Q: What does one-shot HSE06 on r2SCAN+rVV10 orbitals and geometries give for a substrate-free HfO2 film 5 cation layers thick, cut parallel to the (111) plane of the monoclinic P21/c crystal (in-plane lattice relaxed, with areas as cut, bare) (remark: not checked against measurements)?
A: The surface energy (mean of both faces) is 1.3 J/m² and the energy relative to the bulk monoclinic (P21/c) phase is 391.4 meV per cation.